{"formula": "beta-Si₃N₄", "case": "C_N (site 1 of 2), 1 in 16", "xc": "PBE", "remark": "doubtful", "substitution energy E_sub [eV]": 3.30}
{"formula": "HfZrN₂", "sg": "No. 129", "case": "C_N (next to 5 Hf and 1 Zr), 1 in 16", "xc": "SevenNet-l3i5 (machine-learned potential)", "substitution energy E_sub [eV]": 1.29}
{"formula": "LiGaTe2", "sg": "R3m", "case": "Sn substituting for Ga, 1 in 7", "xc": "PBE", "remark": "doubtful: it includes the strain energy of another functional's geometry", "substitution energy E_sub [eV]": 0.77}
{"formula": "BiSb3Se3Te3", "sg": "Cm", "case": "P substituting for Se (site 2 of 3), 1 in 9", "xc": "PET-OMat-S+D3(BJ) (machine-learned potential)", "substitution energy E_sub [eV]": 0.94}
{"formula": "BaSrTi₂O₆", "sg": "No. 99", "case": "Pb_Sr, 1 in 4", "xc": "PBEsol", "remark": "doubtful: it includes the strain energy of another functional's geometry", "substitution energy E_sub [eV]": 4.29}
{"formula": "HfSTe", "sg": "No. 187", "case": "Se_S, 1 in 8", "xc": "LDA", "remark": "doubtful: it includes the strain energy of another functional's geometry", "substitution energy E_sub [eV]": 0.45}
{"formula": "Sn3Ge3N8", "sg": "Pm", "case": "In substituting for Sn (site 2 of 3), 1 in 6", "xc": "PBE+D3(BJ)", "remark": "doubtful: it includes the strain energy of another functional's geometry", "substitution energy E_sub [eV]": 1.23}
{"formula": "BiSbSTe2", "sg": "R3m", "case": "Cd substituting for Sb, 1 in 7", "xc": "PET-MAD-S 1.6 (machine-learned potential)", "remark": "doubtful: it includes the strain energy of another functional's geometry", "substitution energy E_sub [eV]": -0.79}
{"formula": "SnSi4C5", "sg": "P3m1", "case": "Ge substituting for Si (site 4 of 4), 1 in 16", "xc": "r2SCAN", "substitution energy E_sub [eV]": 1.25}
{"formula": "Ti3MoCN3", "sg": "Amm2", "case": "Bi substituting for Mo, 1 in 4", "xc": "PBEsol", "substitution energy E_sub [eV]": 5.79}
{"formula": "ScIn₃O₆", "sg": "No. 146", "case": "Sn_In (site 1 of 3), 1 in 9", "xc": "MACE-MPA-0 (machine-learned potential)", "substitution energy E_sub [eV]": 0.28}
{"formula": "HfSeS", "sg": "No. 164", "case": "As_Se (site 1 of 2), 1 in 16", "xc": "MACE-MPA-0 (machine-learned potential)", "remark": "doubtful: it includes the strain energy of another functional's geometry", "substitution energy E_sub [eV]": 1.85}
{"formula": "tungstenite (WS₂)", "sg": "No. 194", "case": "F_S, under +2.4% of biaxial strain in the (0001) plane, 1 in 16", "xc": "PBE+D3(BJ)", "substitution energy E_sub [eV]": 0.63}
{"formula": "BaAgBi", "sg": "P63/mmc", "case": "K substituting for Ba, 1 in 8", "xc": "r2SCAN+D4", "substitution energy E_sub [eV]": 1.67}
{"formula": "GaAlP₂", "sg": "No. 156", "case": "Hg_Al (site 2 of 3), 1 in 9", "xc": "PBEsol", "remark": "doubtful", "substitution energy E_sub [eV]": 2.22}
{"formula": "WN", "sg": "No. 194", "case": "Ta_W (site 2 of 2), 1 in 16", "xc": "SevenNet-0 (machine-learned potential)", "substitution energy E_sub [eV]": -1.24}
{"formula": "Si₂GeSn", "sg": "No. 160", "case": "Bi_Sn, 1 in 7", "xc": "r2SCAN", "remark": "doubtful: it includes the strain energy of another functional's geometry", "substitution energy E_sub [eV]": 1.22}
{"formula": "SnGeSTe", "sg": "No. 160", "case": "In_Ge, 1 in 7", "xc": "rev-vdW-DF2", "remark": "doubtful", "substitution energy E_sub [eV]": -0.02}
{"formula": "InGaAl₂N₄", "sg": "No. 8", "case": "Si_Al (site 2 of 4), 1 in 8", "xc": "r2SCAN", "substitution energy E_sub [eV]": 2.34}
{"formula": "Ruddlesden–Popper Sr3Ti2O7", "sg": "I4/mmm", "case": "La substituting for Sr (12-fold site), 1 in 12", "xc": "PBEsol", "substitution energy E_sub [eV]": -0.89}
{"formula": "Al₄TeSeS₂", "sg": "No. 156", "case": "Hg_Al (site 1 of 4), 1 in 16", "xc": "LDA", "remark": "doubtful: it includes the strain energy of another functional's geometry", "substitution energy E_sub [eV]": 1.39}
{"formula": "LaAl₆", "sg": "No. 125", "case": "Ba_La, 1 in 4", "xc": "PBEsol", "substitution energy E_sub [eV]": 1.24}
{"formula": "Ga₄TeSe₃", "sg": "No. 156", "case": "Cl_Se (site 2 of 3), 1 in 12", "xc": "PET-OMAD-S+D3(BJ) (machine-learned potential)", "substitution energy E_sub [eV]": 0.36}
{"formula": "1T-TiS₂", "sg": "No. 164", "case": "Bi_Ti, 1 in 9", "xc": "PBE+D3(BJ)", "substitution energy E_sub [eV]": 4.45}
{"formula": "HfTa2Nb3N6", "sg": "Pm", "case": "Pb substituting for Nb (site 1 of 3), 1 in 6", "xc": "r2SCAN", "substitution energy E_sub [eV]": 6.05}
{"formula": "RuNi", "sg": "No. 166", "case": "Al_Ni, 1 in 16", "xc": "PBE", "substitution energy E_sub [eV]": -1.44}
{"formula": "InAl₂P₃", "sg": "No. 8", "case": "Hf_In (site 2 of 2), 1 in 6", "xc": "MACE-MPA-0 (machine-learned potential)", "substitution energy E_sub [eV]": -0.32}
{"formula": "α-SnO", "sg": "P4/nmm", "case": "In substituting for Sn, 1 in 16", "xc": "PET-OMat-S (machine-learned potential)", "remark": "doubtful: it includes the strain energy of another functional's geometry", "substitution energy E_sub [eV]": 0.54}
{"formula": "w-BN", "sg": "P63mc", "case": "Si substituting for B, 1 in 18", "xc": "LDA", "remark": "doubtful: it includes the strain energy of another functional's geometry", "substitution energy E_sub [eV]": 5.87}
{"formula": "In₂GaAl₃N₆", "sg": "No. 8", "case": "Sn_Al (site 1 of 3), 1 in 9", "xc": "MACE-MPA-0 (machine-learned potential)", "substitution energy E_sub [eV]": 3.12}
{"formula": "InGaN₂", "sg": "No. 115", "case": "Si_Ga, under -2% of biaxial strain in the (001) plane, 1 in 8", "xc": "PBE", "remark": "doubtful", "substitution energy E_sub [eV]": -1.05}
{"formula": "Al2PAs", "sg": "P3m1", "case": "Te substituting for P, under +1.2% of biaxial strain in the (0001) plane, 1 in 9", "xc": "LAK", "remark": "doubtful: it includes the strain energy of another functional's geometry", "substitution energy E_sub [eV]": 2.11}